{"compound": "β-silicon carbide", "system": "Mg substitutional on Si, 3C polytype, charge -1, spin 1/2, about C3v symmetry, nucleus: C with 3 Si at 1.86 Å and 1 Mg at 2.20 Å, with the most spin", "method": "HSE", "smallest-magnitude principal value of the ¹³C hyperfine tensor [MHz]": -2.43, "¹³C hyperfine tensor eigenvalue with the second-largest absolute value [MHz]": -2.43, "largest-magnitude principal component of the carbon-13 HFC tensor [MHz]": 157, "core-polarization contribution to the ¹³C isotropic hyperfine coupling constant [MHz]": -61.3}
{"compound": "a-InGaZnO4", "system": "O atom (bonded to 1 In, 1 Ga and 1 Zn; 3.07 Å from the defect) at an O vacancy with one H 2.2 Å away (charge -1; as H on metal; the missing O was bonded to 1 Ga and 2 Zn; the metals nearest to the vacant site are Zn at 1.6 Å, Ga at 1.7 Å, Zn at 1.7 Å, Zn at 2.7 Å and Zn at 3.3 Å)", "method": "r²SCAN", "remark": "such values missed their lab check; a learned potential made the glass; it may ionize in a larger cell; metals trap two of the electrons, and in HSE06 such forms are almost never as stable as charge +1", "¹⁷O C_Q [MHz]": 5.19, "EFG asymmetry parameter η": 0.51}
{"compound": "tetragonal germanium dioxide", "system": "Hg substitutional on Ge, total spin moment of 1 μB in the -1 charge state and 0 μB in the -2 charge state", "method": "r²SCAN", "remark": "such values missed their lab check", "Franck–Condon relaxation energy in charge state -1 after a vertical transition from charge state -2 [eV]": 0.80, "SHR in charge state -1, from the geometry of charge state -2": 11, "effective phonon energy ħΩ in charge state -1, along the -1/-2 configuration coordinate [meV]": 61, "Franck–Condon relaxation energy in charge state -2 after a vertical transition from charge state -1 [eV]": 0.87, "SHR in charge state -2, from the geometry of charge state -1": 12, "effective phonon energy ħΩ in charge state -2, along the -1/-2 configuration coordinate [meV]": 61}
{"compound": "a-In-Ga-Sn-O (In:Ga:Sn = 4:1:1) containing an H_i defect", "system": "EF at the CBM, referenced to ½H2", "method": "HSE06 (relaxed in HSE06)", "remark": "a learned potential made the glass; not checked against measurements", "sample-to-sample standard deviation of the lowest-energy-site formation energy, charge state +1 [eV]": 0.10, "sample-to-sample spread (1σ) in the formation energy at the most stable site for charge -1, taking only the hydride form for charge -1 [eV]": 0.19}